Computed values

crystal; symmetry; case; method; remark; result
Al₉Ni₂; P2₁/c, monoclinic; Zn_Al center (site 5 of 5), substitution level 1/36; DFT-PBEsol; -; N(E) within ~0.4 eV of EF 0.326 states/eV per atom
HfSeH2; R3m; neutral Hf vacancy, 32-atom cell, from the pure elements; DFT-r2SCAN; -; formation energy E_f 6.5 eV
N₂ScY (101̄0); R3̄m, rhombohedral; 6.7 Å thick film; r2SCAN+SOC; doubtful: it includes the strain energy of another functional's geometry; surface energy 3.0 J/m²
ZrTa2WC4; I-4m2; neutral W vacancy, 32-atom cell; DFT-r2SCAN; -; N(E) within ~0.4 eV of EF 0.289 states/eV per atom
Pb₂S₂SnTe (112̄0); P3̄m1, trigonal; 8.5 Å thick film; PET-MAD-S 1.6 (machine-learned potential); -; surface energy 0.2 J/m²
Si₂Ti₃; P4/mbm, tetragonal; neutral Nᵢ center, 30 atoms per supercell; DFT-r2SCAN; -; N(E) within ~0.4 eV of EF 0.583 states/eV per atom
Cd₅Mg₂S₈Zn; Cm, monoclinic; neutral v_S center (site 6 of 8), 32 atoms per supercell; DFT-HSE06; -; "mean outward NN displacement Δr around the defect -0.240 Å; maximum displacement of a host atom from its unrelaxed position 0.571 Å"
FLa₂NSe (110); C2/m, monoclinic; 11.4 Å thick film; DFT-PBEsol; -; electron affinity (EA) 2.6 eV
Al₇GaSr₂; P4̄m2, tetragonal; Sn_Ga center, substitution level 1/4; r2SCAN+SOC; -; N(E) within ~0.4 eV of EF 0.240 states/eV per atom
BMg₂Pd₅Pt; I4mm, tetragonal; -; DFT-PBEsol; -; heat of formation -0.6 eV per atom
IrNb₄Ru₅; P1̄, triclinic; neutral Ir_Nb center (12-fold site), 30 atoms per supercell; DFT-r2SCAN; -; "mean outward NN displacement Δr around the defect -0.054 Å; maximum displacement of a host atom from its unrelaxed position 0.495 Å"
Al₂As₃B (010); Imm2, orthorhombic; 17.1 Å thick film; HSE12; -; calculated Eg (direct) 1.748 eV
CaCrO₃; -; (001)-oriented film, thickness ~8 Å, Se replacing the outermost O atoms; DFT-PBEsol; -; net magnetic moment μ 0.5 Bohr magnetons per atom
CsGaP (100); Immm, orthorhombic; 3.8 Å thick film; DFT-PBEsol; -; ionization potential (IP) 3.5 eV
O₅Si₂Zn (001); Cmcm, orthorhombic; 14.6 Å thick film; mTASK; -; electron affinity (EA) 2.0 eV
Ga₄SSe₃; C2/m, monoclinic; neutral Se_S center, 32-atom simulation cell, with respect to the elemental phases; HSE06+D3(BJ); doubtful: it includes the strain energy of another functional's geometry; formation energy E_f 0.3 eV